DFT results

compound	space group	system	method	remark	result
Ni4 Ta1 Ti1	F-43m	-	MACE-MPA-0 (machine-learned potential)	-	volume 12.8 Å³/atom
C1 Hf1 N3 Ti3	R3m	+1.5% biaxial strain in the (0001) plane	r²SCAN	-	strain normal to the (0001) plane -0.919 %
marcasite-type ruthenium diarsenide	Pnnm	+2% biaxial strain in the (001) plane	GGA-PBE	without LO-TO splitting	highest zone-center phonon frequency 275 cm-1
lithium zinc phosphide (LiZnP)	F-43m	on the lattice of LiZnAs	LDA	-	mean distance to the nearest neighbour 2.516 Å; mean distance from the P site to its 8 nearest neighbours 2.516 Å